La₂Si₂O₇ in C2/m; HSE; computed smallest valence-to-conduction band gap at the same k-point 6.347 eV
TaZr₂Ru₄Ge₂Si₂ in Immm; BLYP; density of states within about 0.4 eV of the Fermi energy 0.569 states/eV per atom